Crystal  Method  Shortest Ru(adsorbate)–Ru(surface) bond length [Å]  Nearest surface Ru distance from adsorbate O [Å]  d_max(Ru-O) within the adsorbate [Å]  Length of the O–H bond in the adsorbed state [Å]
adsorbed RuO(OH) on Ru(101̄5)  rev-vdW-DF2  2.52  2.05  2.04  0.98